With r²SCAN, we obtain for LuScTi4Co6 [I4/mmm, tetragonal] (P = 2.5 GPa) a volume of 14.1 Å³ per atom.
With PET-OMat-S (machine-learned potential), we obtain for Ir2CuPtAl4 [C222, orthorhombic] a volume of 14.1 Å³ per atom.
With r²SCAN, we obtain for Na3BrI2 [I4/mmm, tetragonal] a volume of 31.4 Å³ per atom.
Calculations on ScGaN2 [C2/m, monoclinic] with GGA-PBEsol yield a volume of 10.4 Å³ per atom.
Calculations on Sr2SiO4 [Fddd, orthorhombic] with GGA-PBEsol yield a volume of 14.9 Å³ per atom.
With GGA-PBEsol, we obtain for chalcopyrite MgSiAs2 (+0.8% (100) biaxial strain) a volume of 23.6 Å³ per atom.
With PET-OMat-S+D3(BJ) (machine-learned potential), we obtain for Ga4BP5 [I-4m2, tetragonal] a volume of 18.2 Å³ per atom.
With BEEF-vdW, we obtain for MgPt3O8 [R-3m, rhombohedral] a volume of 13.1 Å³ per atom.